Computed values

GaF₃(011̄2) (6-fold coordinated site), reaction Ga* + 3 F* + 3 Sn(acac)2(g) → Ga vacancy + Ga(acac)3(g) + 3 SnF(acac)(g) at a top Ga atom (originally bonded to 6 F), A = 2.01 nm² per surface cell
functional: r2SCAN+rVV10
remark: this method missed its lab check on which materials etch
overall energy of reaction per atom etched: 2.70 eV

(001) facet of SnF₄, reaction Sn* + 4 F* + 2 CH3CN(g) → Sn vacancy + SnF4(CH3CN)2(g) at a top Sn atom (originally bonded to 6 F), A = 1.65 nm² per surface cell
functional: rev-vdW-DF2//r2SCAN+rVV10
remark: not checked against measurements
overall energy of reaction per atom etched: 2.11 eV

fluorinated rutile SnO2(110), with 9.3 F per nm², reaction Sn* + 4 F* + 3 Hacnac(g) → Sn vacancy + SnF(acnac)3(g) + 3 HF(g) (acnac = 4-iminopent-2-en-2-olate) at a top Sn atom (originally bonded to 5 O and 1 F), 1.29 nm² cell
functional: rev-vdW-DF2//r2SCAN+rVV10
remark: r2SCAN+rVV10 missed its lab check on which materials etch; sensitive to the slab's thickness
overall energy of reaction per atom etched: 4.68 eV